DFT results

We ran r2SCAN+rVV10 on atomic F adsorbed on dried amorphous SiO2, with strained, exposed Si and 1.4 free OH per nm² (coverage 0.69 per nm²) (remark: this method missed its lab check; one small patch, and a learned potential made the glass; the surface is metastable, as it has a lower form) and found that its energy of adsorption, negative when adsorption is favorable is -3.13 eV and its E_ads (vs. ½ F2) is -2.27 eV.